DFT results

r2SCAN+D4 gives hafnium titanium telluride (HfTiTe) (P4/nmm) (remark: the magnetic order is undecided) a largest atomic moment of 0.29 μB, a magnetisation of 0.00 T, a size of the spin polarisation at Fermi level of 0.00 % and a lead of parallel spins over the best other order of -3 meV per magnetic atom.
r2SCAN predicts that Ni9Zn2Al7 (P-31m) has a volume of 11.7 Å³ per atom.
r2SCAN+rVV10 predicts that a (010)-oriented surface of lead bismuth telluride (Pb8Bi9Te9) (Imm2) has a surface energy of 0.34 J/m².
r2SCAN gives KAgGaAlO4(101) (Pc) a surface energy of 0.92 J/m².
r2SCAN+rVV10 gives Hg4TeSe2S (I-42m) a density of 7.89 g/cm³, an energy above competing phases of 30 meV/atom, a cohesive energy of 1.92 eV/atom and a states at Fermi level of 0.01 per eV per atom.
r2SCAN+rVV10 gives a (010)-oriented surface of cadmium zinc selenide (CdZn2Se3) (Cc) a surface energy of 0.51 J/m².
r2SCAN predicts that intermetallic Ta3Co8Ni (P4/mmm) has a largest atomic moment of 0.84 μB, a magnetisation of 0.37 T, a size of the spin polarisation at Fermi level of 89 % and a lead of parallel spins over the best other order of 17.7 meV per magnetic atom.
a calculation of effective masses (r2SCAN on HSE06's structure, without spin-orbit coupling) gives LiSi3CN3 (Cmc21) a density-of-states mass of the electrons of 0.78 mₑ, a density-of-states mass of the holes of 7.46 mₑ, a mean hole mass of 2.81 mₑ, an electrons' least distance to the next band, among the states near their edge of 0.31 eV, an electron mass in the lightest direction of 0.38 mₑ and an electron mass in the heaviest direction of 0.62 mₑ.
HSE06 predicts that tin tungsten oxide (Sn2WO5) (C2/m) has an energy of formation of -1.63 eV per atom.
r2SCAN predicts that Ba3SrGa2Sb2O12 (Pn-3m) has a shear modulus of 94 GPa and a Young's modulus of 235 GPa.
r2SCAN predicts that Ti3AlGeSi4 (Cmc21) (slab: large) has an adsorption energy of H by r2SCAN of -0.43 eV.
r2SCAN predicts that intermetallic Fe7Co4Ga (P4/mmm) has a calculated band gap of 0.00 eV.
HSE06 predicts that In3W2Te3Se4 (P-6) has a calculated least direct gap of 1.44 eV and a calculated band gap with spin-orbit coupling of 0.89 eV.
r2SCAN gives BaLaGaHfO6 (R3) a net moment of 0.00 μB per atom.
HSE06 gives MgTe2O5 (Pbcn) a calculated band gap of 3.37 eV.
HSE06 gives NaLi2Tl3Cu2In2S10 (C2) a calculated least direct gap of 1.13 eV and a calculated band gap with spin-orbit coupling of 1.15 eV.
r2SCAN predicts that intermetallic FeCo2 (I4/mmm) has a calculated band gap of 0.00 eV.
r2SCAN gives ordered OsGe0.25Si0.75(0001) (R-3m) a surface energy of 1.89 J/m².
HSE06 gives gadolinium scandium oxide (Gd13Sc3O24) (R-3) a calculated least direct gap of 5.22 eV and a calculated band gap with spin-orbit coupling of 5.19 eV.
r2SCAN gives K3LiMo3Se5 (P-1) a density of 4.47 g/cm³, an energy above competing phases of 67 meV/atom and a cohesive energy of 3.78 eV/atom.
r2SCAN predicts that intermetallic Cu3In (Pm-3m) has a density of 9.17 g/cm³, an energy above competing phases of 51 meV/atom, a cohesive energy of 3.50 eV/atom and a states at Fermi level of 0.28 per eV per atom.
r2SCAN predicts that a (100)-oriented surface of dysprosium protactinium oxide (DyPaO4) (P4/mmm) has a surface energy of 1.17 J/m².
r2SCANh predicts that Cs8PtSn7I8O48 (P312) has a calculated band gap of 3.46 eV.
HSE06 predicts that BeGaSiN3 (C222) has a calculated least direct gap of 4.73 eV.
r2SCAN predicts that AlGe2AsO8 (Cmmm) has an energy of formation of -1.99 eV per atom.
r2SCAN+rVV10 predicts that a (100)-oriented surface of gallium tin selenide (Ga4SnSe7) (Pc) has a surface energy of 0.42 J/m².
the study of a defect (r2SCAN, against HSE06's band edges) gives Cu in an interstitial position in Ge2SiO6 (P42/mnm) a defect's formation energy in mid-gap, under the growth that favours it of 4.85 eV and a mid-gap cost of interstitial Cu from its element of 4.85 eV.
r2SCAN+U predicts that calcium vanadium oxide (CaV4O8) (Cm) has an energy of a vacancy of O in a face of 3.80 eV.
r2SCAN gives palladium selenide (Pd15Se2) (P-4m2) an energy of formation of -0.06 eV per atom.
r2SCAN gives In2Zr6P3S6 (R32) a density of 4.61 g/cm³, an energy above competing phases of 67 meV/atom, a cohesive energy of 5.36 eV/atom and a states at Fermi level of 0.20 per eV per atom.
PBEsol predicts that Cs2In2Sb2As (P21/c) has a volume of 36.4 Å³ per atom.
r2SCAN predicts that sodium palladium oxide (NaPd3O4) (Pmmm) has a bulk modulus of 123 GPa.